First-principles data

Calculations on a H interstitial in Ru3Mo (P-6m2) with r2SCAN yield a binding energy of a single interstitial H atom of 0.07 eV, a ΔV on adding one H atom of 1.9 Å³ and a change in total cell magnetisation on addition of one hydrogen atom of 0.00 μ_B.
With r2SCAN, we obtain for a H interstitial in GaIr3U2 (P63/mmc) a binding energy of a single interstitial H atom of -0.41 eV, a ΔV on adding one H atom of 4.0 Å³ and a change in total cell magnetisation on addition of one hydrogen atom of 0.16 μ_B.
With r2SCAN, we obtain for a H interstitial in Bi6Sr4O19 (I23) (remark: may include the filling of a band) a binding energy of a single interstitial H atom of 1.69 eV.
With r2SCAN+rVV10, we obtain for a H interstitial in BeCdTe2 (Pna21) (remark: may include the filling of a band) a binding energy of a single interstitial H atom of -1.84 eV.
Calculations on interstitial H in Nb2WMo (Immm) with revTPSS (remark: in a cell of 8 atoms) yield a binding energy of a single interstitial H atom of -0.08 eV and a ΔV on adding one H atom of 3.3 Å³.
With r2SCAN+rVV10, we obtain for a H interstitial in In4As3P (Pmm2) (remark: may include the filling of a band) a binding energy of a single interstitial H atom of -1.62 eV.
With r2SCAN, we obtain for a H interstitial in In5Pd3Ba2 (Ibam) a binding energy of a single interstitial H atom of 0.10 eV, a ΔV on adding one H atom of 2.5 Å³ and a change in total cell magnetisation on addition of one hydrogen atom of 0.00 μ_B.
With r2SCAN, we obtain for a H interstitial in chalcopyrite ZnSiSb2 (remark: may include the filling of a band) a binding energy of a single interstitial H atom of -1.19 eV.
Calculations on interstitial H in La2ZnO4 (Pnma) with r2SCAN yield a binding energy of a single interstitial H atom of -0.87 eV, a ΔV on adding one H atom of 1.1 Å³ and a change in total cell magnetisation on addition of one hydrogen atom of 1 μ_B.
With r2SCAN, we obtain for a H interstitial in In2MgPr3 (P-3m1) (remark: 4f moments left out) a binding energy of a single interstitial H atom of 0.35 eV, a ΔV on adding one H atom of -0.5 Å³ and a change in total cell magnetisation on addition of one hydrogen atom of 0.00 μ_B.
With r2SCAN, we obtain for interstitial H in SrMg11Cu (C2/m) a binding energy of a single interstitial H atom of 0.19 eV, a ΔV on adding one H atom of 1.4 Å³ and a change in total cell magnetisation on addition of one hydrogen atom of 0.00 μ_B.
Calculations on a H interstitial in Ni2USi2 (I4/mmm) with r2SCAN yield a binding energy of a single interstitial H atom of -0.36 eV, a ΔV on adding one H atom of 2.4 Å³ and a change in total cell magnetisation on addition of one hydrogen atom of 0.15 μ_B.
Calculations on a H interstitial in SnSc2Sb (Cmcm) with r2SCAN yield a binding energy of a single interstitial H atom of -0.22 eV, a ΔV on adding one H atom of 2.0 Å³ and a change in total cell magnetisation on addition of one hydrogen atom of 0.00 μ_B.
With r2SCAN, we obtain for a H interstitial in NbHfC (Pmn21) a binding energy of a single interstitial H atom of 0.56 eV, a ΔV on adding one H atom of -0.5 Å³ and a change in total cell magnetisation on addition of one hydrogen atom of 0.00 μ_B.
Calculations on a H interstitial in L12 Zn3Ti (Pm-3m) with r2SCAN (remark: in a cell of 8 atoms) yield a binding energy of a single interstitial H atom of -0.06 eV and a ΔV on adding one H atom of 1.5 Å³.
Calculations on a H interstitial in HfY4N5 (I4/m) with r2SCAN yield a binding energy of a single interstitial H atom of -0.62 eV, a ΔV on adding one H atom of 4.8 Å³ and a change in total cell magnetisation on addition of one hydrogen atom of 0.00 μ_B.
With r2SCAN, we obtain for a H interstitial in Al5RhSc (P4/mmm) a binding energy of a single interstitial H atom of -0.58 eV, a ΔV on adding one H atom of 3.0 Å³ and a change in total cell magnetisation on addition of one hydrogen atom of 0.00 μ_B.
Calculations on a H interstitial in RuYO3 (Pnma) with r2SCAN yield a binding energy of a single interstitial H atom of -0.97 eV, a ΔV on adding one H atom of 2.9 Å³ and a change in total cell magnetisation on addition of one hydrogen atom of 1 μ_B.
Calculations on a H interstitial in Al19Co6 (C2/m) with r2SCAN yield a binding energy of a single interstitial H atom of -0.07 eV, a ΔV on adding one H atom of 1.8 Å³ and a change in total cell magnetisation on addition of one hydrogen atom of 0.00 μ_B.
With r2SCAN, we obtain for a H interstitial in ReNb2Hf (Immm) a binding energy of a single interstitial H atom of 0.34 eV, a ΔV on adding one H atom of 3.0 Å³ and a change in total cell magnetisation on addition of one hydrogen atom of 0.00 μ_B.
With r2SCAN, we obtain for interstitial H in HfZrN2 (R-3m) a binding energy of a single interstitial H atom of -1.31 eV, a ΔV on adding one H atom of 3.1 Å³ and a change in total cell magnetisation on addition of one hydrogen atom of 0.00 μ_B.
With r2SCAN, we obtain for a H interstitial in Pd7MgSi2 (I4/mmm) a binding energy of a single interstitial H atom of -0.07 eV, a ΔV on adding one H atom of 2.4 Å³ and a change in total cell magnetisation on addition of one hydrogen atom of 0.00 μ_B.
With r2SCAN, we obtain for interstitial H in FeB-type TiSi (Pnma) a binding energy of a single interstitial H atom of -0.23 eV, a ΔV on adding one H atom of 0.9 Å³ and a change in total cell magnetisation on addition of one hydrogen atom of 0.00 μ_B.
Calculations on interstitial H in Pr5Ni19 (R-3m) with r2SCAN (remark: 4f moments left out) yield a binding energy of a single interstitial H atom of 0.34 eV, a ΔV on adding one H atom of 3.5 Å³ and a change in total cell magnetisation on addition of one hydrogen atom of -0.25 μ_B.
Calculations on a H interstitial in PtLaSr2 (P4/nmm) with r2SCAN yield a binding energy of a single interstitial H atom of 1.06 eV, a ΔV on adding one H atom of -0.5 Å³ and a change in total cell magnetisation on addition of one hydrogen atom of 0.78 μ_B.
Calculations on a H interstitial in Ag4Lu (I4/m) with r2SCAN (remark: in a cell of 10 atoms) yield a binding energy of a single interstitial H atom of -0.17 eV and a ΔV on adding one H atom of 2.7 Å³.
With PBEsol, we obtain for a H interstitial in Sc2AsS (R-3m) a binding energy of a single interstitial H atom of -0.72 eV, a ΔV on adding one H atom of 3.7 Å³ and a change in total cell magnetisation on addition of one hydrogen atom of 0.00 μ_B.
Calculations on a H interstitial in GaNi4La2Si3 (P-4m2) with r2SCAN (remark: in a cell of 20 atoms) yield a binding energy of a single interstitial H atom of 0.09 eV and a ΔV on adding one H atom of 3.4 Å³.
With r2SCAN, we obtain for a H interstitial in Ni2B (I4/mcm) a binding energy of a single interstitial H atom of -0.43 eV, a ΔV on adding one H atom of 2.7 Å³ and a change in total cell magnetisation on addition of one hydrogen atom of 0.00 μ_B.
With r2SCAN, we obtain for a H interstitial in orthorhombic W2C a binding energy of a single interstitial H atom of -0.69 eV, a ΔV on adding one H atom of 1.3 Å³ and a change in total cell magnetisation on addition of one hydrogen atom of 0.00 μ_B.
With r2SCAN+rVV10, we obtain for a H interstitial in rock-salt BiSc (Fm-3m) a binding energy of a single interstitial H atom of -0.90 eV, a ΔV on adding one H atom of 1.3 Å³ and a change in total cell magnetisation on addition of one hydrogen atom of 0.00 μ_B.
With r2SCAN, we obtain for a H interstitial in LaBa2O3 (Immm) a binding energy of a single interstitial H atom of 0.29 eV, a ΔV on adding one H atom of 8.5 Å³ and a change in total cell magnetisation on addition of one hydrogen atom of 0.00 μ_B.